Calculated properties

At the HSE06 level, Ti₂ZrN [Cmmm] shows an electronic DOS in a window of about ±0.4 eV centered on the Fermi energy of 0.371 states/eV per atom. At the r2SCAN+D4 level, neutral In on the Te site (site 2 of 3) in InBa₂Te₄ [P2₁/m] (28 atoms per supercell) (remark: doubtful) shows an electronic DOS in a window of about ±0.4 eV centered on the Fermi energy of 0.172 states/eV per atom. At the PBEsol level, a neutral missing Cu atom (site 3 of 3) in Cu₄Sr₂AsSb₃ [P-4m2] (30 atoms per supercell) shows an electronic DOS in a window of about ±0.4 eV centered on the Fermi energy of 0.329 states/eV per atom. At the HSE06 level, Sc substituting for Ti in TiPd2Au4 [C2/m] (1 in 4) shows an electronic DOS in a window of about ±0.4 eV centered on the Fermi energy of 0.378 states/eV per atom. At the r2SCAN+D3(BJ)-ATM level, an Ag-for-Zn substitution in AlZnY₂ [Fm-3m] (1/8 substitution) shows an electronic DOS in a window of about ±0.4 eV centered on the Fermi energy of 0.578 states/eV per atom. According to PBEsol, NbWTi2O8 [Cmm2] has an electronic DOS in a window of about ±0.4 eV centered on the Fermi energy of 0.572 states/eV per atom. At the HSE06 level, La3Cu4Zn7 [C2/m] shows an electronic DOS in a window of about ±0.4 eV centered on the Fermi energy of 0.451 states/eV per atom. At the r²SCAN level, ScTiCo4Ga6 [Amm2] (remark: doubtful: the average over energy may be far from the value at the Fermi level itself, and can even change the other way) shows an electronic DOS in a window of about ±0.4 eV centered on the Fermi energy of 0.584 states/eV per atom. At the HISS level, a neutral missing Ta atom (site 5 of 7) in Nb₃Ta₁₃ [Amm2] (32 atoms per supercell) (remark: doubtful) shows an electronic DOS in a window of about ±0.4 eV centered on the Fermi energy of 0.919 states/eV per atom. At the mBEEF level, a Na-for-Ti substitution in Cr₂Ti [Fd-3m] (1/8 substitution) shows an electronic DOS in a window of about ±0.4 eV centered on the Fermi energy of 0.885 states/eV per atom. According to r2SCAN+rVV10, a neutral missing Ru atom in Al₉Ru₂Y₃ [Immm] (28 atoms per supercell) has an electronic DOS in a window of about ±0.4 eV centered on the Fermi energy of 0.396 states/eV per atom. At the r²SCAN level, a Cd-for-Ag substitution in Sn₃AgZr₅ [P6₃/mcm] (1/4 substitution) shows an electronic DOS in a window of about ±0.4 eV centered on the Fermi energy of 0.694 states/eV per atom. At the r²SCAN level, a neutral O interstitial in Sc2Pt3Al [R-3m] (24-atom cell) shows an electronic DOS in a window of about ±0.4 eV centered on the Fermi energy of 0.433 states/eV per atom. According to r2SCAN+rVV10, Ag substituting for Pd in Ti2Pd2Ni2InAl [P-4m2] (1 in 8) has an electronic DOS in a window of about ±0.4 eV centered on the Fermi energy of 0.698 states/eV per atom. At the mBEEF level, a neutral missing Ir atom in IrCa₂B [R3m] (28 atoms per supercell) shows an electronic DOS in a window of about ±0.4 eV centered on the Fermi energy of 0.571 states/eV per atom. According to r²SCAN, Pd₉Nb₂Sb [P4/mmm] has an electronic DOS in a window of about ±0.4 eV centered on the Fermi energy of 0.641 states/eV per atom. According to r²SCAN, neutral Ti on the Al site (next to 9 Al and 3 Ti) in Al₃AgTi [R3m] (35 atoms per supercell) has an electronic DOS in a window of about ±0.4 eV centered on the Fermi energy of 0.534 states/eV per atom. According to PBEsol, a neutral missing Mo atom (next to 2 Mo, 4 Ta and 2 W) in Mo₂W₃Ta₃ [Amm2] (32 atoms per supercell) has an electronic DOS in a window of about ±0.4 eV centered on the Fermi energy of 0.663 states/eV per atom. According to r2SCAN+SOC, WTa₂HfSi₂ [Fmm2] has an electronic DOS in a window of about ±0.4 eV centered on the Fermi energy of 0.525 states/eV per atom. According to LDA, Pt₄S₄Se₃Te [P3m1] has an electronic DOS in a window of about ±0.4 eV centered on the Fermi energy of 0.273 states/eV per atom. According to r2SCAN-L, a Re-for-W substitution in AlMo₂W [P4₂/mmc] (1/8 substitution) has an electronic DOS in a window of about ±0.4 eV centered on the Fermi energy of 0.451 states/eV per atom. At the AM05 level, a Cd-for-In substitution (next to 1 Ag, 6 In and 4 Ni) in In₉AgNi₅ [P31m] (doped with 11.1% cadmium) shows an electronic DOS in a window of about ±0.4 eV centered on the Fermi energy of 0.346 states/eV per atom. At the HSE12s level, a neutral missing Ga atom (14-fold site) in Ga₃Rh₂Ru [P4/mmm] (24 atoms per supercell) shows an electronic DOS in a window of about ±0.4 eV centered on the Fermi energy of 0.308 states/eV per atom. According to optB88-vdW, Cl substituting for C in rock-salt TiC [Fm-3m] (1 in 27) has an electronic DOS in a window of about ±0.4 eV centered on the Fermi energy of 0.203 states/eV per atom. At the r²SCAN level, neutral Pt on the Ge site (8-fold site) in Pt₆Ge₃Si [C2/m] (30 atoms per supercell) shows an electronic DOS in a window of about ±0.4 eV centered on the Fermi energy of 0.324 states/eV per atom. At the r2SCAN-L level, Cr₂Mo [Fd-3m] shows an electronic DOS in a window of about ±0.4 eV centered on the Fermi energy of 1.335 states/eV per atom. According to PBEsol, In₂RuZr₆ [P-62m] has an electronic DOS in a window of about ±0.4 eV centered on the Fermi energy of 1.101 states/eV per atom, a GH of 43.56 GPa, an E_VRH of 115.5 GPa, a single-crystal elastic constant C11 of 170.7 GPa, a single-crystal elastic constant C12 of 92.88 GPa and a single-crystal elastic constant C13 of 77.05 GPa. According to TM, a Ga-for-Zn substitution in antiperovskite ZnNi₃C (1/8 substitution) has an electronic DOS in a window of about ±0.4 eV centered on the Fermi energy of 0.677 states/eV per atom. According to r²SCAN, W substituting for Zr (site 2 of 2) in ScZr3Rh12 [P4/mmm] (1 in 6) has an electronic DOS in a window of about ±0.4 eV centered on the Fermi energy of 0.803 states/eV per atom. According to r2SCAN+SOC, TiWNb₂C₄ [R3m] has an electronic DOS in a window of about ±0.4 eV centered on the Fermi energy of 0.343 states/eV per atom. According to r²SCAN, a Ge-for-Ga substitution in Ga₆Y₂La [P-31m] (1/18 substitution) has an electronic DOS in a window of about ±0.4 eV centered on the Fermi energy of 0.374 states/eV per atom. At the PBEsol level, PdBa₆N [C2/m] shows an electronic DOS in a window of about ±0.4 eV centered on the Fermi energy of 1.062 states/eV per atom, a GH of 7.78 GPa, an E_VRH of 19.75 GPa and a Poisson's ratio (Voigt–Reuss–Hill average) of 0.270.